Calculated properties

vacant O site in amorphous In–Ga oxide (In:Ga = 1:2) (model 4 (180 atoms/cell)) was studied in HISS + transition-state theory with r2SCAN prefactors (remark: a learned potential made the glass; not checked against measurements; corrected for the glass's own relaxation), where its log10 of the defect's diffusivity in cm²/s (at 100 °C, Fermi level at the conduction band minimum, with trapping at charge 0) equals -26.0. Within HSE06 + transition-state theory with r2SCAN prefactors, H_i in amorphous InGaZnO₄ with a low mass density of 5.24 g/cm³ (model 1 (168 atoms/cell)) (remark: a learned potential made the glass; the activation energy is too high, to judge by measurements) is found to have a log10 of the defect's diffusivity in cm²/s (at 100 °C, Fermi level at the conduction band minimum, with trapping at charge -1) of -16.5, a log10 of the defect's diffusivity in cm²/s (at 200 °C, Fermi level at the conduction band minimum, with trapping at charge -1) of -13.3, a log10 of the defect's diffusivity in cm²/s (at 300 °C, Fermi level at the conduction band minimum, with trapping at charge -1) of -11.3 and a log10 of the defect's diffusivity in cm²/s (at 400 °C, Fermi level at the conduction band minimum, with trapping at charge -1) of -9.9. interstitial H in amorphous Ga2O3 (180-atom sample no. 8) was studied in r2SCAN + transition-state theory (remark: a learned potential made the glass; the activation energy is too high, to judge by measurements), where its log10 of the defect's diffusivity in cm²/s (at 100 °C, Fermi level at the conduction band minimum, with trapping at charge -1) equals -18.3, its log10 of the defect's diffusivity in cm²/s (at 200 °C, Fermi level at the conduction band minimum, with trapping at charge -1) equals -14.7, its log10 of the defect's diffusivity in cm²/s (at 300 °C, Fermi level at the conduction band minimum, with trapping at charge -1) equals -12.4 and its log10 of the defect's diffusivity in cm²/s (at 400 °C, Fermi level at the conduction band minimum, with trapping at charge -1) equals -10.8. H at an interstitial site of a-InGaSnZnO (In:Ga:Sn:Zn = 2:1:1:2) (sample average) was studied in HSE06 (relaxed in HSE06) + transition-state theory with r2SCAN prefactors (remark: a learned potential made the glass; the activation energy is too high, to judge by measurements on In-Ga-Zn oxides), where its log10 of the defect's diffusivity in cm²/s (at 100 °C, Fermi level at the conduction band minimum, with trapping at charge -1) equals -18.6, its log10 of the defect's diffusivity in cm²/s (at 200 °C, Fermi level at the conduction band minimum, with trapping at charge -1) equals -14.9, its log10 of the defect's diffusivity in cm²/s (at 300 °C, Fermi level at the conduction band minimum, with trapping at charge -1) equals -12.5 and its log10 of the defect's diffusivity in cm²/s (at 400 °C, Fermi level at the conduction band minimum, with trapping at charge -1) equals -10.8. Within HSE06 + transition-state theory with r2SCAN prefactors, interstitial H in amorphous In-Sn oxide (In:Sn = 9:1) (153-atom sample no. 1) (remark: a learned potential made the glass; the activation energy is too high, to judge by measurements on In-Ga-Zn oxides) is found to have a log10 of the defect's diffusivity in cm²/s (charge +1, at 100 °C) of -18.3, a log10 of the defect's diffusivity in cm²/s (charge +1, at 200 °C) of -14.6, a log10 of the defect's diffusivity in cm²/s (charge +1, at 300 °C) of -12.2 and a log10 of the defect's diffusivity in cm²/s (charge +1, at 400 °C) of -10.5. Within HISS + transition-state theory with r2SCAN prefactors, interstitial H in amorphous In-Ti-O with an In/Ti atomic ratio of 5/1 (sample average) (remark: a learned potential made the glass; the activation energy is too high, to judge by measurements on In-Ga-Zn oxides) is found to have a log10 of the defect's diffusivity in cm²/s (charge +1, at 100 °C) of -19.6, a log10 of the defect's diffusivity in cm²/s (charge +1, at 200 °C) of -15.6, a log10 of the defect's diffusivity in cm²/s (charge +1, at 300 °C) of -13.0 and a log10 of the defect's diffusivity in cm²/s (charge +1, at 400 °C) of -11.2. interstitial H in amorphous In-Ga-O with an In/Ga atomic ratio of 1/1 (model 1 (180 atoms/cell)) was studied in r2SCAN + transition-state theory (remark: a learned potential made the glass; the activation energy is too high, to judge by measurements), where its log10 of the defect's diffusivity in cm²/s (charge +1, at 100 °C) equals -17.6, its log10 of the defect's diffusivity in cm²/s (charge +1, at 200 °C) equals -14.3, its log10 of the defect's diffusivity in cm²/s (charge +1, at 300 °C) equals -12.2 and its log10 of the defect's diffusivity in cm²/s (charge +1, at 400 °C) equals -10.8. Within HSE06 + transition-state theory with r2SCAN prefactors, H interstitial in amorphous In-Hf-Zn-O (In:Hf:Zn = 3:1:2) (model 4 (145 atoms/cell)) (remark: a learned potential made the glass; the activation energy is too high, to judge by measurements on In-Ga-Zn oxides) is found to have a log10 of the defect's diffusivity in cm²/s (charge +1, at 100 °C) of -18.3, a log10 of the defect's diffusivity in cm²/s (charge +1, at 200 °C) of -15.0, a log10 of the defect's diffusivity in cm²/s (charge +1, at 300 °C) of -12.8 and a log10 of the defect's diffusivity in cm²/s (charge +1, at 400 °C) of -11.2. Within HSE06 (relaxed in HSE06) + transition-state theory with r2SCAN prefactors, interstitial H in amorphous In-Hf-O with an In/Hf atomic ratio of 5/1 (model 5 (155 atoms/cell)) (remark: a learned potential made the glass; the activation energy is too high, to judge by measurements on In-Ga-Zn oxides) is found to have a log10 of the defect's diffusivity in cm²/s (charge +1, at 100 °C) of -15.3, a log10 of the defect's diffusivity in cm²/s (charge +1, at 200 °C) of -12.4, a log10 of the defect's diffusivity in cm²/s (charge +1, at 300 °C) of -10.5 and a log10 of the defect's diffusivity in cm²/s (charge +1, at 400 °C) of -9.1. interstitial H in amorphous In-Al-Zn oxide (In:Al:Zn = 3:1:2) (154-atom sample no. 5) was studied in HISS + transition-state theory with r2SCAN prefactors (remark: a learned potential made the glass; the activation energy is too high, to judge by measurements on In-Ga-Zn oxides), where its log10 of the defect's diffusivity in cm²/s (charge +1, at 100 °C) equals -17.9, its log10 of the defect's diffusivity in cm²/s (charge +1, at 200 °C) equals -14.4, its log10 of the defect's diffusivity in cm²/s (charge +1, at 300 °C) equals -12.1 and its log10 of the defect's diffusivity in cm²/s (charge +1, at 400 °C) equals -10.6.